GGA-PBEsol gives B on the C site in rhombohedral barium cyanamide (space group R-3c) (1 in 12) a total spin moment per cell of 1 μB and a largest on-site spin moment of 0.208 μB.

TM predicts that orthorhombic CrCoP (space group Pnma) (remark: doubtful: it includes the strain energy of another functional's geometry) has a heat of formation of -0.6 eV atom⁻¹.